Computed values

Within DD-PBE0 on HSE06 geometries, the point defect Ni_i in gallium(III) nitride (charge +2, spin 1, about C3v symmetry, nucleus: Ga with 4 N at 1.93 to 2.01 Å, 4.07 Å from the atom with the most spin, mean of 3 alike) is found to have an e²qQ/h for ⁶⁹Ga of 22.5 MHz and a local spin population from Voronoi analysis of 0.015 electrons.
Cu on Ga's site in beta-Ga2O3 (C2/m) (charge 0, spin 1, on the Ga site with 6 O at a mean 2.00 Å, about Cs symmetry, nucleus: Ga with 6 O at 1.94 to 2.08 Å, 3.07 Å from the atom with the most spin, mean of 2 alike) was studied in HSE06 hybrid DFT, where its e²qQ/h for ⁶⁹Ga equals 10.9 MHz, its η_EFG equals 0.14, its local spin population from Voronoi analysis equals -0.002 electrons, its s-orbital spin population in the atom's PAW sphere equals -0.002 electrons and its PAW-sphere p spin population of the atom equals -0.001 electrons.
Within HSE06 hybrid DFT, the point defect Os_Ga in IGZO (P2/m) (Ga and Zn ordered in rows, charge +3, spin 1, about Cs symmetry, nucleus: Ga with 4 O at 1.83 to 1.93 Å, 3.28 Å from the atom with the most spin) is found to have an e²qQ/h for ⁶⁹Ga of 18.3 MHz, a η_EFG of 0.26, a local spin population from Voronoi analysis of 0.005 electrons, a s-orbital spin population in the atom's PAW sphere of 0.002 electrons, a PAW-sphere p spin population of the atom of 0.003 electrons and a Nd↑ − Nd↓ in the atom's PAW sphere of 0.001 electrons.